Calculated properties

When ZrPt3Se8 (C2/m) (+3% uniaxial strain along [001], other dimensions held) is calculated with PBE+D3(BJ), the average nearest-neighbour interatomic distance is 2.560 Å, the minimum first-shell coordination distance d_min of Pt is 2.518 Å and the first-shell Pt bond distance (max.) is 2.600 Å.

We ran PBE on Hf2Ti3CN4 (R3m) (-3% biaxial strain in the (0001) plane, other dimensions held) and found that its average nearest-neighbour interatomic distance is 2.139 Å, its minimum first-shell coordination distance d_min of N is 2.107 Å and its first-shell N bond distance (max.) is 2.237 Å.

We ran PBEsol on Co4GeSi3 (R3, rhombohedral) (sheared by +1.2% between the [0001] and [11-20] axes) and found that its average nearest-neighbour interatomic distance is 2.309 Å, its minimum first-shell coordination distance d_min of Co is 2.295 Å and its first-shell Co bond distance (max.) is 2.777 Å.

When GaPb3 (P6_3/mmc, hexagonal) (biaxially strained by +3% in the (0001) plane, cell otherwise fixed) is calculated with PBE, the average nearest-neighbour interatomic distance is 3.488 Å, the minimum first-shell coordination distance d_min of Ga is 3.520 Å and the first-shell Ga bond distance (max.) is 3.524 Å.

When MoO2 (Pnnm, orthorhombic) (at the lattice parameters of MnO2) is calculated with PBEsol, the average nearest-neighbour interatomic distance is 1.857 Å and the average distance from the Mo site to its 6 nearest neighbors is 1.917 Å.

We ran r2SCAN on HfNbN2 (P-3m1, trigonal) (at the lattice parameters of HfZrN2) and found that its average nearest-neighbour interatomic distance is 2.263 Å and its average distance from the Nb site to its 6 nearest neighbors is 2.275 Å.

When InAl5As6 (P3m1, trigonal) (sheared by +2.4% between the [1-100] and [11-20] axes) is calculated with PBEsol, the average nearest-neighbour interatomic distance is 2.467 Å, the minimum first-shell coordination distance d_min of In is 2.559 Å and the first-shell In bond distance (max.) is 2.626 Å.

When VSi2 (I4/mmm, tetragonal) (at the lattice parameters of WSi2) is calculated with PBE, the average nearest-neighbour interatomic distance is 2.603 Å and the average distance from the V site to its 10 nearest neighbors is 2.630 Å.

We ran r2SCAN on K3In3Bi2 (P-6m2) (on the lattice of K3Ag3Bi2) and found that its average nearest-neighbour interatomic distance is 3.188 Å and its average distance from the In site to the atoms in its nearest-neighbour shell is 3.377 Å.

We ran PBE on Ga2InN3 (Immm, orthorhombic) (at the lattice parameters of Sc2InN3) and found that its average nearest-neighbour interatomic distance is 2.203 Å and its average distance from the Ga site to its 6 nearest neighbors is 2.261 Å.

We ran PBEsol on ilmenite-type MnNiO3 (R-3, rhombohedral) (biaxially strained by +1.6% in the (0001) plane, cell otherwise fixed) and found that its average nearest-neighbour interatomic distance is 1.905 Å, its minimum first-shell coordination distance d_min of Mn is 1.888 Å and its first-shell Mn bond distance (max.) is 1.953 Å.

When WMoO6 (P2_1, monoclinic) (sheared by +2.25% between the [100] and [010] axes) is calculated with PBEsol, the average nearest-neighbour interatomic distance is 1.786 Å and the minimum first-shell coordination distance d_min of O is 1.734 Å.

When Cd6SnSe7 (I4/mmm, tetragonal) (at the lattice parameters of Pb6SnSe7) is calculated with PBE, the average nearest-neighbour interatomic distance is 2.774 Å and the average distance from the Cd site to its 6 nearest neighbors is 3.112 Å.

When Mg3As2O8 (P21/c) (on the lattice of Mg3P2O8) is calculated with PBE, the average nearest-neighbour interatomic distance is 1.761 Å and the average distance from the As site to its 4 nearest neighbors is 1.704 Å.

We ran PBE on Hf2NbN3 (P-3m1, trigonal) (at the lattice parameters of Hf2ZrN3) and found that its average nearest-neighbour interatomic distance is 2.258 Å and its average distance from the Nb site to its 6 nearest neighbors is 2.291 Å.

When HfO2 (P4_2/mnm, tetragonal) (at the lattice parameters of IrO2) is calculated with PBEsol, the average nearest-neighbour interatomic distance is 1.943 Å and the average distance from the Hf site to its 6 nearest neighbors is 1.978 Å.

We ran r2SCAN on Lu3ZrSe4 (Pm-3m, cubic) (at the lattice parameters of Lu3ZrS4) and found that its average nearest-neighbour interatomic distance is 2.665 Å and its average distance from the Se site to its 6 nearest neighbors is 2.665 Å.

We ran PBEsol on Sr4Bi3 (I-43d, cubic) (uniaxial [111] strain of +2.4%, laterally clamped) and found that its average nearest-neighbour interatomic distance is 3.382 Å, its minimum first-shell coordination distance d_min of Sr is 3.381 Å and its first-shell Sr bond distance (max.) is 3.884 Å.

When WMoSi4 (C2/m, monoclinic) (sheared by +1.5% between the [001] and [010] axes) is calculated with LDA, the average nearest-neighbour interatomic distance is 2.572 Å, the minimum first-shell coordination distance d_min of Mo is 2.574 Å and the first-shell Mo bond distance (max.) is 2.605 Å.

When MnZnOTe (P3m1, trigonal) (biaxially strained by +2% in the (0001) plane, cell otherwise fixed) is calculated with PBE, the average nearest-neighbour interatomic distance is 2.211 Å, the minimum first-shell coordination distance d_min of Te is 2.590 Å and the first-shell Te bond distance (max.) is 2.839 Å.

When TiSi (Cmmm, orthorhombic) (uniaxial [001] strain of -3.6%, laterally clamped) is calculated with PBEsol, the average nearest-neighbour interatomic distance is 2.567 Å, the minimum first-shell coordination distance d_min of Si is 2.567 Å and the first-shell Si bond distance (max.) is 2.757 Å.

We ran PBE on Ni4SiGe3 (Pm, monoclinic) (biaxially strained by +3% in the (001) plane, cell otherwise fixed) and found that its average nearest-neighbour interatomic distance is 2.370 Å, its minimum first-shell coordination distance d_min of Ge is 2.379 Å and its first-shell Ge bond distance (max.) is 2.953 Å.

We ran PBE on an atomically thin sheet of BiSb3S6 and found that its average nearest-neighbour interatomic distance is 2.584 Å, its thickness d from the bottommost to the topmost atom is 6.601 Å, its lattice constant a is 3.916 Å, its lattice constant b is 7.230 Å and its average distance from the S site to the atoms in its nearest-neighbour shell is 2.854 Å.

We ran PBEsol on RbMnSb (P4/nmm, tetragonal) (biaxially strained by +3% in the (001) plane, cell otherwise fixed) and found that its average nearest-neighbour interatomic distance is 3.047 Å, its minimum first-shell coordination distance d_min of Sb is 2.754 Å and its first-shell Sb bond distance (max.) is 2.754 Å.

We ran PBE on an atomically thin sheet of GeTe and found that its average nearest-neighbour interatomic distance is 2.732 Å, its thickness d from the bottommost to the topmost atom is 3.038 Å, its lattice constant a is 4.230 Å, its lattice constant b is 4.370 Å and its average distance from the Te site to its 3 nearest neighbors is 2.825 Å.

We ran PBE on PtIr3Ge2Si2 (Amm2, orthorhombic) (at the lattice parameters of PtNi3Ge2Si2) and found that its average nearest-neighbour interatomic distance is 2.376 Å and its average distance from the Ir site to the atoms in its nearest-neighbour shell is 2.591 Å.

When Ga2PAs (P-4m2, tetragonal) (at the lattice parameters of In2PAs) is calculated with PBEsol, the average nearest-neighbour interatomic distance is 2.577 Å and the average distance from the Ga site to its 4 nearest neighbors is 2.591 Å.

We ran PBE+D3(BJ) on AgSbCl4 (C2/m, monoclinic) (biaxially strained by +3% in the (100) plane, cell otherwise fixed) and found that its average nearest-neighbour interatomic distance is 2.685 Å, its minimum first-shell coordination distance d_min of Cl is 2.645 Å and its first-shell Cl bond distance (max.) is 3.018 Å.

We ran PBE on NaNbO3 (R3m, rhombohedral) (remark: doubtful) and found that its average nearest-neighbour interatomic distance is 2.025 Å.

We ran r2SCAN on rock-salt HfN (remark: doubtful) and found that its average nearest-neighbour interatomic distance is 2.256 Å.

When Si5C3Ge2 (R3m, rhombohedral) (sheared by +2.25% between the [0001] and [1-100] axes) is calculated with PBEsol, the average nearest-neighbour interatomic distance is 1.991 Å, the minimum first-shell coordination distance d_min of Ge is 2.301 Å and the first-shell Ge bond distance (max.) is 2.403 Å.

When half-Heusler MnPtSn (biaxially strained by +2% in the (111) plane, cell otherwise fixed) is calculated with PBEsol, the average nearest-neighbour interatomic distance is 2.669 Å, the minimum first-shell coordination distance d_min of Mn is 2.665 Å and the first-shell Mn bond distance (max.) is 2.691 Å.